Ta2IrPd6 in C2/m was studied in r²SCAN, where its plasma frequency equals 3.45 eV, its rms Fermi velocity equals 3.66 ×10⁵ m/s, its resistivity times mean free path equals 16.5 ×10⁻¹⁶ Ω m², its lowest plasma frequency equals 2.99 eV, its highest plasma frequency equals 3.70 eV and its resistivity times mean free path along best axis equals 14.8 ×10⁻¹⁶ Ω m². Within r²SCAN, LaYMn2Si4 in Pm is found to have a plasma frequency of 2.20 eV, a rms Fermi velocity of 2.80 ×10⁵ m/s, a resistivity times mean free path of 30.4 ×10⁻¹⁶ Ω m², a lowest plasma frequency of 1.89 eV, a highest plasma frequency of 2.50 eV and a resistivity times mean free path along best axis of 25.3 ×10⁻¹⁶ Ω m². Sc6SbS4 in Cmcm was studied in r²SCAN, where its plasma frequency equals 2.31 eV, its rms Fermi velocity equals 2.41 ×10⁵ m/s, its resistivity times mean free path equals 25.5 ×10⁻¹⁶ Ω m², its lowest plasma frequency equals 1.85 eV, its highest plasma frequency equals 2.82 eV and its resistivity times mean free path along best axis equals 19.0 ×10⁻¹⁶ Ω m². Within r²SCAN, ZrTiAu4 in P4/mmm is found to have a plasma frequency of 2.34 eV, a rms Fermi velocity of 3.33 ×10⁵ m/s, a resistivity times mean free path of 32.4 ×10⁻¹⁶ Ω m², a lowest plasma frequency of 1.50 eV, a highest plasma frequency of 2.67 eV and a resistivity times mean free path along best axis of 25.2 ×10⁻¹⁶ Ω m². Within r²SCAN, Ce4RuPt3 in Pmm2 is found to have a plasma frequency of 3.21 eV, a rms Fermi velocity of 2.34 ×10⁵ m/s, a resistivity times mean free path of 15.1 ×10⁻¹⁶ Ω m², a lowest plasma frequency of 2.68 eV, a highest plasma frequency of 3.60 eV and a resistivity times mean free path along best axis of 12.4 ×10⁻¹⁶ Ω m². Sc3Zn in Immm was studied in r²SCAN, where its plasma frequency equals 2.79 eV, its rms Fermi velocity equals 2.96 ×10⁵ m/s, its resistivity times mean free path equals 20.2 ×10⁻¹⁶ Ω m², its lowest plasma frequency equals 2.22 eV, its highest plasma frequency equals 3.48 eV and its resistivity times mean free path along best axis equals 14.4 ×10⁻¹⁶ Ω m². Ca3Rh2Pt2Ge4 in Immm was studied in r²SCAN, where its plasma frequency equals 3.13 eV, its rms Fermi velocity equals 4.43 ×10⁵ m/s, its resistivity times mean free path equals 24.2 ×10⁻¹⁶ Ω m², its lowest plasma frequency equals 2.44 eV, its highest plasma frequency equals 3.82 eV and its resistivity times mean free path along best axis equals 17.5 ×10⁻¹⁶ Ω m². Within r²SCAN, Ca2Ir2ZnIn3 in Cm is found to have a plasma frequency of 4.22 eV, a rms Fermi velocity of 5.52 ×10⁵ m/s, a resistivity times mean free path of 16.7 ×10⁻¹⁶ Ω m², a lowest plasma frequency of 2.26 eV, a highest plasma frequency of 4.99 eV and a resistivity times mean free path along best axis of 11.5 ×10⁻¹⁶ Ω m². Ca5Pd2Bi in I4/mcm was studied in r²SCAN, where its plasma frequency equals 2.28 eV, its rms Fermi velocity equals 3.48 ×10⁵ m/s, its resistivity times mean free path equals 34.4 ×10⁻¹⁶ Ω m², its lowest plasma frequency equals 1.85 eV, its highest plasma frequency equals 2.46 eV and its resistivity times mean free path along best axis equals 29.7 ×10⁻¹⁶ Ω m². Within r²SCAN, Mo9Se11 in P63/m is found to have a plasma frequency of 0.75 eV, a rms Fermi velocity of 1.10 ×10⁵ m/s, a resistivity times mean free path of 109 ×10⁻¹⁶ Ω m², a lowest plasma frequency of 0.56 eV, a highest plasma frequency of 0.83 eV and a resistivity times mean free path along best axis of 92.6 ×10⁻¹⁶ Ω m². Ca8Pt2Zn in Cm was studied in r²SCAN, where its plasma frequency equals 2.26 eV, its rms Fermi velocity equals 2.96 ×10⁵ m/s, its resistivity times mean free path equals 31.0 ×10⁻¹⁶ Ω m², its lowest plasma frequency equals 2.12 eV, its highest plasma frequency equals 2.46 eV and its resistivity times mean free path along best axis equals 26.6 ×10⁻¹⁶ Ω m². MnTaSe4 in P2/m was studied in r²SCAN+rVV10, where its plasma frequency equals 2.43 eV, its rms Fermi velocity equals 3.93 ×10⁵ m/s, its resistivity times mean free path equals 35.5 ×10⁻¹⁶ Ω m², its lowest plasma frequency equals 1.17 eV, its highest plasma frequency equals 2.96 eV and its resistivity times mean free path along best axis equals 24.3 ×10⁻¹⁶ Ω m².